DFT results

r²SCAN+rVV10 run on amorphous SiO2 with 4.1×10¹⁴ OH/cm², reaction O-H* + SiHCl3 → O-SiCl3* + H2, 1.45 nm² cell (remark: one patch of a glass that a learned potential made; the slab has a lower form) finished: lower bound on the transition state's imaginary frequency = 145 cm-1